DFT results

According to HSE06, cubic scandium tungstate [Ia-3d] has a calculated band gap of 5.71 eV.